Simulation summary

A surface Al atom (bonded to 3 O, and to C of the adsorbate; 0.3 Å above the adsorbate-free surface's top heavy atom) beside intact adsorbed Pt(MeCp)Me3 on bare (0001) surface of α-Al2O3 (surface concentration Γ = 0.73 nm⁻²) was studied in HSE06 ΔSCF on r²SCAN+rVV10 geometries (remark: its lab check passed, but had no case like this; its calibration, in a metal, may not carry over), where its Al 2p3/2 core-level binding energy (CLBE, from the surface's pre-adsorption vacuum level, aligned to one measured peak) equals 78.10 eV.